Simulation summary

AgIrS<sub>2</sub> (space group P-3m1, #164) was studied in r²SCAN+D3(BJ)-ATM (remark: doubtful), where its mean electronic dielectric constant ε<sub>∞</sub> equals 14.75 and its isotropically averaged refractive index n(λ → ∞) equals 3.840. In<sub>2</sub>AsN (space group P4/mmm, #123) (at a pressure of 4 GPa) was studied in r²SCAN, where its cell volume per atom equals 17 Å3/atom. ScMg<sub>6</sub>Y (space group P4/mmm, #123) was studied in PET-MAD-S 1.6 (machine-learned potential) (remark: without LO-TO splitting), where its highest optical phonon frequency at Γ equals 236 cm^-1. Mg<sub>3</sub>CdCu<sub>2</sub> (space group P4/mmm, #123) was studied in HSE (remark: doubtful: it relaxed to a cell whose proportions differ from the given one's by over 8%), where its calculated VBM–CBM gap equals 0.0 eV. Within r²SCAN+D3(BJ), ZrTi<sub>3</sub>Te<sub>8</sub> (space group R-3m, #166) (under uniaxial strain of -0.5% in the [1-100] direction) (remark: doubtful) is found to have an average DOS within approximately ±0.4 eV of the Fermi level of 0.388 states/eV per atom. Within PET-MAD-S 1.6 (machine-learned potential), Mo<sub>6</sub>CuAl (space group Pm-3, #200) is found to have a bulk elastic modulus of 195 GPa. Within HSE, CdZrCu4 (space group F-43m) is found to have a cell volume per atom of 15 Å3/atom. CdAl<sub>4</sub>As<sub>4</sub>S (space group R3m, #160) was studied in r²SCAN0, where its calculated VBM–CBM gap equals 3.1 eV. Au<sub>3</sub>Cu (space group Pmm2, #25) was studied in GGA-PBEsol, where its formation energy from the elements equals 0.0 eV atom⁻¹. Measurements on Au3Cu (phase not stated) find a formation enthalpy of -16.1 kJ/mol (298 K). Y<sub>6</sub>Zn<sub>3</sub>HgIn<sub>2</sub> (space group I4mm, #107) was studied in PET-OMat-S (machine-learned potential), where its bulk elastic modulus equals 58 GPa. BaCaBiH (space group P-6m2, #187) was studied in r²SCAN-L, where its cell volume per atom equals 29 Å3/atom. Within HISS, AuSn<sub>2</sub> (space group R-3m, #166) (+2.25% shear deformation between [11-20] and [0001]) (remark: doubtful: it relaxed to a cell whose proportions differ from the given one's by over 8%) is found to have a lowest zone-center optical phonon frequency (negative if imaginary) of 95.81 cm^-1. MoZn2Al (space group P4/mmm) was studied in PET-OMAD-S (machine-learned potential), where its formation energy from the elements equals -0.1 eV atom⁻¹. Within r²SCAN+rVV10, Ti<sub>4</sub>N (space group Cmmm, #65) is found to have an average DOS within approximately ±0.2 eV of the Fermi level of 0.580 states/eV per atom. Within HSE, InGaAs<sub>2</sub> (space group Pmn2<sub>1</sub>, #31) is found to have a calculated VBM–CBM gap of 0.7 eV. As measured, Ga0.5In0.5As (alloy, F-43m) has a band gap of 0.72 eV (polycrystal, 300 K, direct, n = 5e16 to 2.5e18 cm-3, photoconductivity). CdZnHg<sub>2</sub>STe<sub>3</sub> (space group Amm2, #38) was studied in r²SCAN (remark: without LO-TO splitting), where its highest optical phonon frequency at Γ equals 228 cm^-1.